DFT results

hawleyite (CdS) | HSE06@PBE | theoretical band gap: 2.0 eV; vs measured: band gap 2.42 eV (sphalerite, 298 K)
InTiHf₃ [Cmcm, No. 63], Ta at the Hf position (site 2 of 3), 8.33% Ta-doped | DFT (r2SCAN) | average DOS within approximately ±0.4 eV of the Fermi level: 0.900 states/eV per atom